Simulation summary

| Compound | Symmetry | System | Method | Thermopower at 600 K for 10¹⁹ cm⁻³ hole doping within the constant scattering time approximation [μV/K] | Hole conductivity effective mass at 600 K and a carrier concentration of 10¹⁹ cm⁻³ [m_0] | Hole Fermi-surface complexity factor (carrier density 10¹⁹ cm⁻³, T = 600 K) | Power factor S²σ at optimal hole doping at 600 K for a relaxation time of 10 fs [μW/(cm K²)] | p-type PF_max (best axis, 600 K, τ = 10 fs) [μW/(cm K²)] | p-type power factor anisotropy at 600 K (best-axis peak over worst-axis value at the same doping) |
|---|---|---|---|---|---|---|---|---|---|
| Cu2ZrSe2S | C2/m | temperature: 600, bands: hse06, doping: 19 | Boltzmann transport at a constant relaxation time (r2SCAN's bands fitted to HSE06's, with spin-orbit coupling) | 386 | 0.73 | 1.6 | 21.7 | 40.9 | 5.0 |
| P4Sr3 | Fdd2 | temperature: 600, bands: hse06, doping: 19 | Boltzmann transport at a constant relaxation time (r2SCAN's bands fitted to HSE06's, with spin-orbit coupling) | 539 | 2.09 | 2.0 | 26.5 | 36.9 | 2.0 |
| Cu2In2MgS5 | Cm | temperature: 600, bands: hse06, doping: 19 | Boltzmann transport at a constant relaxation time (r2SCAN's bands fitted to HSE06's, with spin-orbit coupling) | 404 | 0.92 | 1.4 | 13.2 | 32.4 | 25.4 |